- amorphous HfO2 with 6.7 OH per nm², intact adsorbed CH2F2, coverage 0.84 per nm²: r2SCAN on r2SCAN+rVV10 geometries (remark: one small patch, and a learned potential made the glass) shift of the vacuum level by the adsorbate (relative to the adsorbate-free surface) -0.21 eV